Computed values

Q: What does HLE16 give for tetragonal Sr3BaSb2O (I4mm, #107)?
A: The effective mass of electrons is 0.34 m0.

Task: estimate the PBEsol+SOC result for orthorhombic Sc2GaIn3P6 (C222, #21).
Answer: effective mass of electrons 0.39 m0

Q: What does rev-vdW-DF2 give for orthorhombic LiCs2Sb (Cmcm, #63)?
A: The effective mass of electrons is 0.17 m0.

Task: estimate the PBEsol+D3(BJ) result for a two-dimensional (2D) nanosheet of triclinic ordered SnS1.5Se0.5 (P-1, #2) (2 layers).
Answer: effective mass of electrons 0.34 m0

Q: What does r2SCAN+D3(BJ) give for Zn3As2O8 (P-1)?
A: The effective mass of electrons is 0.33 m0.

Task: estimate the rev-vdW-DF2 result for monoclinic Zr4HfSSe9 (Cm, #8) (remark: doubtful: the gap is so narrow that the bands may be inverted).
Answer: effective mass of electrons 0.44 m0

Task: estimate the r²SCAN result for monoclinic Mg4SrO5 (C2/m, #12).
Answer: effective mass of electrons 0.39 m0

Q: What does TASK give for tetragonal TaYO4 (I41/amd, #141)?
A: The effective mass of electrons is 1.05 m0.